DFT results

Task: estimate the r²SCAN result for Cu2RhGe (space group Fmmm, orthorhombic).
Answer: N(E_F) 0.52 per eV per atom

Task: estimate the r²SCAN result for Ni3Pd3Pt2 (space group Immm, orthorhombic).
Answer: N(E_F) 1.23 per eV per atom

Q: What does r²SCAN give for Zr3CoAl3Sn2 (space group P-62m)?
A: The N(E_F) is 0.35 per eV per atom.

Task: estimate the r²SCAN result for Pd5Cu4Au4 (space group I4/m).
Answer: N(E_F) 0.38 per eV per atom

Q: What does r²SCAN give for Zr4In2CO (space group P-3m1, trigonal)?
A: The N(E_F) is 0.49 per eV per atom.

Q: What does r²SCAN give for B19 WIr?
A: The N(E_F) is 0.59 per eV per atom.

Task: estimate the r²SCAN result for Sr3Pd3In8 (space group Immm, orthorhombic).
Answer: N(E_F) 0.32 per eV per atom

Task: estimate the r²SCAN result for La6Ag2CN (space group P2_1/c, monoclinic).
Answer: N(E_F) 0.84 per eV per atom

Task: estimate the r2SCAN+U result for Mn2FeO5 (space group Cmcm, orthorhombic).
Answer: N(E_F) 0.13 per eV per atom

Task: estimate the r2SCAN+rVV10 result for La3MgBi5 (space group P6_3/mcm, hexagonal).
Answer: N(E_F) 0.57 per eV per atom

Q: What does r²SCAN give for FeNiSb6 (space group C2/m, monoclinic)?
A: The N(E_F) is 0.003 per eV per atom.

Task: estimate the r2SCAN+rVV10 result for TaNb2Te6 (space group Cm).
Answer: N(E_F) 0.36 per eV per atom

Q: What does r²SCAN give for Y6Si2PSe3 (space group C2/m)?
A: The N(E_F) is 0.18 per eV per atom.

Q: What does r²SCAN give for PtSn4-type IrSn4?
A: The N(E_F) is 0.33 per eV per atom.

Q: What does r²SCAN give for TiTa6Ru2 (space group C2/m, monoclinic)?
A: The N(E_F) is 0.61 per eV per atom.

Task: estimate the r²SCAN result for Yb2Au (space group Pnma).
Answer: N(E_F) 0.99 per eV per atom

Task: estimate the r²SCAN result for SrYNi2Si4 (space group Amm2).
Answer: N(E_F) 0.35 per eV per atom

Task: estimate the r²SCAN result for Ta4RuRh5 (space group P-1, triclinic).
Answer: N(E_F) 0.72 per eV per atom

Q: What does r²SCAN give for Ba7Au2In2 (space group Cmmm)?
A: The N(E_F) is 1.02 per eV per atom.

Task: estimate the r²SCAN result for Y3Ni19B10 (space group C2/m, monoclinic).
Answer: N(E_F) 0.51 per eV per atom

Q: What does r²SCAN give for L21 Ni2VAl?
A: The N(E_F) is 0.76 per eV per atom.

Task: estimate the r²SCAN result for Zr5Zn3 (space group Cmmm, orthorhombic).
Answer: N(E_F) 0.74 per eV per atom

Q: What does r2SCAN+rVV10 give for YbPSe4 (space group P-1)?
A: The N(E_F) is 0.49 per eV per atom.

Task: estimate the r2SCAN+U+rVV10 result for CrV3O10 (space group P-4m2, tetragonal).
Answer: N(E_F) 0.22 per eV per atom

Task: estimate the r²SCAN result for BaRu2Ga9 (space group P6/mmm, hexagonal).
Answer: N(E_F) 0.34 per eV per atom

Task: estimate the r²SCAN result for Na3FeSn3S8 (space group R-3m, rhombohedral).
Answer: N(E_F) 0.20 per eV per atom

Q: What does r²SCAN give for CrFeGaC (space group P-3m1, trigonal)?
A: The N(E_F) is 0.14 per eV per atom.

Q: What does r²SCAN give for CaAu6Al4 (space group P-6m2, hexagonal)?
A: The N(E_F) is 0.31 per eV per atom.

Q: What does r²SCAN give for Sc12Ni5Bi (space group Immm, orthorhombic)?
A: The N(E_F) is 0.79 per eV per atom.

Task: estimate the r²SCAN result for Mn2Pt5Sn (space group Pbam, orthorhombic).
Answer: N(E_F) 0.16 per eV per atom

Q: What does r²SCAN give for La3Ni6Sb5 (space group Pmmn, orthorhombic)?
A: The N(E_F) is 0.64 per eV per atom.

Q: What does r²SCAN give for MnNbRhSe4 (space group Cm, monoclinic)?
A: The N(E_F) is 0.26 per eV per atom.